Q: What does r²SCAN+rVV10 give for F-43m ZnS (110)/Fm-3m Mg2Sn (110)?
A: The work of separation is 0.582 J/m², the shortest distance across is 2.42 Å and the interface dipole is 1.17 eV.

Q: What does r²SCAN+rVV10 give for Fm-3m Li2S (110)/Fd-3m Ge (110), fit 3?
A: The work of separation is 0.893 J/m², the shortest distance across is 2.45 Å and the interface dipole is -1.65 eV.